When an O atom (bonded to 1 In, 1 Ga and 2 Zn; 3.38 Å from the defect) at an O vacancy holding one H (charge -1; as H on metal; the missing O was bonded to 1 In, 1 Ga and 1 Zn; nearest metals Ga at 1.6 Å, Zn at 1.7 Å, In at 2.5 Å, Zn at 3.2 Å and Ga at 3.2 Å) in amorphous In-Ga-Zn oxide (In:Ga:Zn = 1:2:1) is calculated with r2SCAN (remark: such values missed their lab check; a learned potential made the glass; metals trap two of the electrons, and in HSE06 such forms are almost never as stable as charge +1), the ¹⁷O quadrupolar coupling constant C_Q is 2.51 MHz and the electric field gradient asymmetry parameter is 0.71.

We ran r2SCAN on an O atom (bonded to 1 Ga and 2 Zn; to 1 In, 1 Ga and 1 Zn without the defect; 2.12 Å from the defect) at an O vacancy (charge +2; the missing O was bonded to 1 In and 2 Zn; nearest metals Zn at 2.0 Å, In at 2.2 Å, Zn at 2.4 Å, Ga at 2.7 Å and Ga at 2.7 Å) in amorphous InGaZnO4 (remark: such values missed their lab check; a learned potential made the glass) and found that its ¹⁷O quadrupolar coupling constant C_Q is 5.47 MHz and its electric field gradient asymmetry parameter is 0.55.

When an O atom (bonded to 1 Ga and 2 Zn; to 1 Ga and 3 Zn without the defect; 1.57 Å from the defect) at an O vacancy holding two H (charge +2; as one H on metal and a hydroxyl; the missing O was bonded to 2 Ga and 1 Zn; nearest metals Ga at 1.9 Å, Ga at 1.9 Å, Ga at 2.9 Å, Zn at 3.0 Å and Zn at 3.3 Å) in amorphous Ga-Zn mixed oxide with a molar Ga-to-Zn ratio of 1:2 is calculated with HSE06 on r²SCAN geometries (remark: such values missed their lab check; a learned potential made the glass), the ¹⁷O quadrupolar coupling constant C_Q is 3.50 MHz.

We ran HSE06 on r²SCAN geometries on an O atom (bonded to 2 Ga and 1 Zn; to 3 Ga and 1 Zn without the defect; 1.94 Å from the defect) at an O vacancy (charge +2; the missing O was bonded to 2 Ga and 1 Zn; nearest metals Zn at 1.7 Å, Ga at 2.2 Å, Ga at 2.6 Å, Ga at 3.1 Å and Zn at 3.1 Å) in amorphous Ga-Zn mixed oxide with a molar Ga-to-Zn ratio of 2:1 (remark: such values missed their lab check; a learned potential made the glass; includes a lasting rearrangement of the glass) and found that its ¹⁷O quadrupolar coupling constant C_Q is 4.67 MHz.

We ran r2SCAN on an O atom (bonded to 3 Ga; 2.92 Å from the defect) at an O vacancy with one H 3.9 Å away (charge +1; as H on metal; the missing O was bonded to 3 Ga; the metals nearest to the vacant site are Ga at 1.8 Å, Ga at 2.1 Å, Ga at 2.4 Å, Ga at 2.9 Å and Ga at 3.2 Å) in amorphous Ga-Zn mixed oxide with a molar Ga-to-Zn ratio of 5:1 (remark: such values missed their lab check; a learned potential made the glass) and found that its ¹⁷O quadrupolar coupling constant C_Q is 6.54 MHz and its electric field gradient asymmetry parameter is 0.45.

When an O atom (bonded to 3 In and 1 Zn; 3.75 Å from the defect) at interstitial H (charge -1; as H on metal; nearest metals In at 1.8 Å, Zn at 2.1 Å, Ga at 2.7 Å, Zn at 3.1 Å and Ga at 3.5 Å) in amorphous InGaZnO_x (In/Ga/Zn molar ratio 3/2/1) is calculated with r2SCAN (remark: such values missed their lab check; a learned potential made the glass; usually not the lowest form at this charge), the ¹⁷O quadrupolar coupling constant C_Q is 2.44 MHz and the electric field gradient asymmetry parameter is 0.28.

When an O atom (bonded to 3 Ga; 2.80 Å from the defect) at an O vacancy holding two H (charge 0; as two H on metals; the missing O was bonded to 3 Ga and 1 Zn; nearest metals Ga at 1.7 Å, Ga at 2.0 Å, Ga at 2.4 Å, Zn at 2.7 Å and Ga at 3.5 Å) in amorphous InGaZnO_x (In/Ga/Zn molar ratio 1/4/1) is calculated with LAK on r²SCAN geometries (remark: such values missed their lab check; a learned potential made the glass), the ¹⁷O quadrupolar coupling constant C_Q is 2.96 MHz.

We ran LAK on r²SCAN geometries on an O atom (bonded to 1 In and 3 Ga; to 1 In and 2 Ga without the defect; 3.21 Å from the defect) at an O vacancy (charge +2; the missing O was bonded to 3 Ga; nearest metals Ga at 1.6 Å, Ga at 2.4 Å, Ga at 3.1 Å, In at 3.3 Å and Ga at 3.6 Å) in amorphous In-Ga mixed oxide with a molar In-to-Ga ratio of 1:5 (remark: such values missed their lab check; a learned potential made the glass; includes a lasting rearrangement of the glass) and found that its ¹⁷O quadrupolar coupling constant C_Q is 2.45 MHz.

When an O atom (bonded to 3 Ga; 3.31 Å from the defect) at an O vacancy holding one H (charge -1; as H on metal; the missing O was bonded to 3 Ga; nearest metals Ga at 1.6 Å, Ga at 1.9 Å, Ga at 2.1 Å, Ga at 3.2 Å and Ga at 3.4 Å) in amorphous Ga2O3 is calculated with LAK on r²SCAN geometries (remark: such values missed their lab check; a learned potential made the glass; metals trap two of the electrons), the ¹⁷O quadrupolar coupling constant C_Q is 5.67 MHz.

We ran HSE06 on r²SCAN geometries on an O atom (bonded to 3 In and 1 Ga; 3.76 Å from the defect) at an O vacancy holding two H (charge 0; as two H on metals; the missing O was bonded to 2 Ga and 1 Zn; nearest metals Ga at 1.6 Å, Ga at 2.1 Å, Zn at 2.1 Å, Ga at 3.2 Å and In at 3.5 Å) in amorphous In-Ga-Zn oxide (In:Ga:Zn = 10:1:1) (remark: such values missed their lab check; a learned potential made the glass; includes a lasting rearrangement of the glass; the sign means little, as η is near 1) and found that its ¹⁷O quadrupolar coupling constant C_Q is -2.60 MHz.

When an O atom (bonded to 1 In and 2 Ga; 3.22 Å from the defect) at interstitial H (charge -1; as a hydroxyl; nearest metals Ga at 2.5 Å, Ga at 2.6 Å, In at 2.7 Å, In at 3.2 Å and Ga at 3.2 Å) in amorphous In-Ga oxide (In:Ga = 1:2) is calculated with LAK on r²SCAN geometries (remark: such values missed their lab check; a learned potential made the glass; metals trap two of the electrons, and in HSE06 such forms are almost never as stable as charge +1), the ¹⁷O quadrupolar coupling constant C_Q is 4.52 MHz.

We ran LAK on r²SCAN geometries on an O atom (bonded to 2 Ga and 2 Zn; to 2 Ga and 1 Zn without the defect; 2.37 Å from the defect) at interstitial H (charge -1; as a hydroxyl; nearest metals In at 2.3 Å, Ga at 2.5 Å, Ga at 2.6 Å, Ga at 2.7 Å and Zn at 3.0 Å) in amorphous InGaZnO_x (In/Ga/Zn molar ratio 2/3/1) (remark: such values missed their lab check; a learned potential made the glass; metals trap two of the electrons, and in HSE06 such forms are almost never as stable as charge +1; includes a lasting rearrangement of the glass; the sign means little, as η is near 1) and found that its ¹⁷O quadrupolar coupling constant C_Q is -3.16 MHz.

When an O atom (bonded to 1 In and 3 Zn at 1.97 to 2.20 Å) in amorphous In-Zn mixed oxide with a molar In-to-Zn ratio of 1:3 (pristine structure from quench run 6) is calculated with LAK on r²SCAN geometries (remark: such values missed their lab check; a learned potential made the glass), the ¹⁷O quadrupolar coupling constant C_Q is -2.26 MHz.

When an O atom (bonded to 1 Ga and 3 Zn at 1.85 to 2.08 Å) in amorphous Ga-Zn oxide (Ga:Zn = 1:1) (defect-free, quenched sample 8) is calculated with r²SCAN with semicore states (remark: such values missed their lab check; a learned potential made the glass), the ¹⁷O quadrupolar coupling constant C_Q is -3.25 MHz.

We ran HSE06 on r²SCAN geometries on an O atom (bonded to 2 Ga and 1 Zn; 3.64 Å from the defect) at interstitial H (charge -1; as H on metal; nearest metals Zn at 1.6 Å, In at 1.9 Å, Zn at 2.4 Å, Zn at 2.5 Å and Ga at 2.9 Å) in amorphous In-Ga-Zn oxide (In:Ga:Zn = 2:1:3) (remark: such values missed their lab check; a learned potential made the glass; usually not the lowest form at this charge) and found that its ¹⁷O quadrupolar coupling constant C_Q is 5.57 MHz.

When an O atom (bonded to 2 In and 1 Ga at 1.85 to 2.10 Å) in amorphous In-Ga mixed oxide with a molar In-to-Ga ratio of 1:1 (pristine structure from quench run 7) is calculated with LAK on r²SCAN geometries (remark: such values missed their lab check; a learned potential made the glass), the ¹⁷O quadrupolar coupling constant C_Q is 3.67 MHz.

We ran LAK on r²SCAN geometries on an O atom (bonded to 1 Ga and 2 Zn; 3.18 Å from the defect) at an O vacancy with one H 3.8 Å away (charge -1; as H on metal; the missing O was bonded to 3 Ga; the metals nearest to the vacant site are Ga at 1.4 Å, In at 2.1 Å, Zn at 2.4 Å, Ga at 3.3 Å and Ga at 3.4 Å) in amorphous In-Ga-Zn oxide (In:Ga:Zn = 1:3:2) (remark: such values missed their lab check; a learned potential made the glass; metals trap two of the electrons, and in HSE06 such forms are almost never as stable as charge +1) and found that its ¹⁷O quadrupolar coupling constant C_Q is 5.44 MHz.

When an O atom (of a hydroxyl; neighbours Zn at 2.05 Å (which has 4 O), Zn at 2.13 Å (4 O), Zn at 2.47 Å (5 O); H at 0.965 Å; 0.97 Å from the defect) at interstitial H (charge -1; as a hydroxyl; nearest metals Zn at 2.4 Å, Zn at 2.6 Å, Zn at 2.7 Å, Zn at 2.7 Å and Zn at 2.7 Å) in amorphous Ga-Zn mixed oxide with a molar Ga-to-Zn ratio of 1:5 is calculated with r2SCAN (remark: such values missed their lab check; a learned potential made the glass; metals trap two of the electrons, and in HSE06 such forms are almost never as stable as charge +1; includes a lasting rearrangement of the glass), the ¹⁷O quadrupolar coupling constant C_Q is -6.94 MHz and the electric field gradient asymmetry parameter is 0.45.

When an O atom (bonded to 3 In and 1 Zn; to 2 In and 2 Zn without the defect; 3.58 Å from the defect) at an O vacancy with one H 4.2 Å away (charge +1; as H on metal; the missing O was bonded to 3 In and 1 Zn; the metals nearest to the vacant site are In at 2.0 Å, In at 2.3 Å, In at 2.5 Å, Zn at 2.6 Å and Zn at 2.6 Å) in amorphous In-Zn mixed oxide with a molar In-to-Zn ratio of 1:1 is calculated with r2SCAN (remark: such values missed their lab check; a learned potential made the glass), the ¹⁷O quadrupolar coupling constant C_Q is -1.21 MHz and the electric field gradient asymmetry parameter is 0.85.

We ran HSE06 on r²SCAN geometries on an O atom (bonded to 1 In and 2 Ga; 3.29 Å from the defect) at an O vacancy holding two H (charge 0; as two H on metals; the missing O was bonded to 2 In and 1 Ga; nearest metals In at 1.8 Å, Ga at 2.0 Å, In at 2.9 Å, Zn at 3.1 Å and In at 3.3 Å) in amorphous InGaZnO_x (In/Ga/Zn molar ratio 3/1/1) (remark: such values missed their lab check; a learned potential made the glass; includes a lasting rearrangement of the glass) and found that its ¹⁷O quadrupolar coupling constant C_Q is 5.07 MHz.

When an O atom (bonded to 4 In; 2.66 Å from the defect) at an O vacancy holding one H (charge +1; as H on metal; the missing O was bonded to 3 In; nearest metals In at 2.1 Å, In at 2.2 Å, In at 2.3 Å, In at 3.1 Å and In at 3.2 Å) in amorphous In2O3 is calculated with r2SCAN (remark: such values missed their lab check; a learned potential made the glass), the ¹⁷O quadrupolar coupling constant C_Q is 1.87 MHz and the electric field gradient asymmetry parameter is 0.74.

We ran LAK on r²SCAN geometries on an O atom (bonded to 2 In and 2 Zn; 2.74 Å from the defect) at an O vacancy with one H 4.4 Å away (charge -1; as H on metal; the missing O was bonded to 2 In and 2 Zn; the metals nearest to the vacant site are In at 1.8 Å, In at 2.0 Å, Zn at 2.2 Å, Zn at 3.2 Å and In at 3.5 Å) in amorphous In-Zn oxide (In:Zn = 2:1) (remark: such values missed their lab check; a learned potential made the glass; the structure isn't a minimum in HSE06; it may ionize in a larger cell; metals trap two of the electrons, and in HSE06 such forms are almost never as stable as charge +1) and found that its ¹⁷O quadrupolar coupling constant C_Q is -1.73 MHz.

When an O atom (bonded to 2 Ga and 1 Zn; to 2 Ga and 2 Zn without the defect; 3.95 Å from the defect) at interstitial H (charge -1; as a hydroxyl; nearest metals Ga at 2.5 Å, Ga at 2.5 Å, In at 2.6 Å, In at 2.7 Å and In at 2.8 Å) in amorphous In-Ga-Zn oxide (In:Ga:Zn = 4:1:1) is calculated with r2SCAN (remark: such values missed their lab check; a learned potential made the glass; the structure isn't a minimum in HSE06; metals trap two of the electrons, and in HSE06 such forms are almost never as stable as charge +1; the sign means little, as η is near 1), the ¹⁷O quadrupolar coupling constant C_Q is 4.52 MHz and the electric field gradient asymmetry parameter is 0.98.

We ran HSE06 on r²SCAN geometries on an O atom (bonded to 1 In and 3 Zn; 3.07 Å from the defect) at an O vacancy holding two H (charge +2; as one H on metal and a hydroxyl; the missing O was bonded to 2 In and 2 Zn; nearest metals Zn at 1.9 Å, Zn at 1.9 Å, In at 2.6 Å, In at 2.9 Å and Zn at 3.3 Å) in amorphous In-Zn mixed oxide with a molar In-to-Zn ratio of 1:5 (remark: such values missed their lab check; a learned potential made the glass) and found that its ¹⁷O quadrupolar coupling constant C_Q is 2.18 MHz.